| compound | theory | remark | ΔE_diss(0 K) [eV] |
|---|---|---|---|
| gas-phase dissociation BF3(PMe3) → BF3 + PMe3 | B2GP-PLYP-D3(BJ)//ωB97X-D3(BJ) | not checked against measurements | 0.67 |